CdTi [P4/nmm, tetragonal], on the lattice of TiAg
functional: PBEsol
remark: doubtful
mean carrier speed at the Fermi energy: 3.122 10⁵ m/s

CdBr₂, 2D slab
functional: HSE06@PBE
E_vac − E_VBM: 8.04 eV

CdZnGe₂O₆ [R3, rhombohedral]
functional: MACE-MPA-0 (machine-learned potential)
E_f: -1.63 eV atom⁻¹

Zn₄YLiGe₄ [P4mm, tetragonal]
functional: PBEsol
theoretical density: 5.921 g/cc
mean nearest-neighbour distance: 2.569 Å
unit cell dimension a: 4.141 Å
lattice parameter c: 10.60 Å
average distance from the Y site to its 16 nearest neighbors: 3.262 Å

Pt₃SnS₂Se₆, 2D slab, -1.6% uniaxial strain along a shortest lattice vector
functional: PET-OMat-S (machine-learned potential)
energy relative to the unstrained structure: 2.007 meV per atom
uniaxial stress as force per unit width (positive for tension): -1.026 N/m

Al₁₂Ta [Im-3, cubic]
functional: PET-OMat-S (machine-learned potential)
remark: without LO-TO splitting
highest-frequency Γ mode without LO–TO splitting: 336 1/cm

Zr₂ScC₃ [I4/mmm, tetragonal], +1.5% biaxial strain in the (110) plane
functional: CHGNet 0.3.0 (machine-learned potential)
V/N: 13.3 Å³ per atom

PdPtSi₂ [Pmn2₁, orthorhombic]
functional: PBEsol
V/N: 14.7 Å³ per atom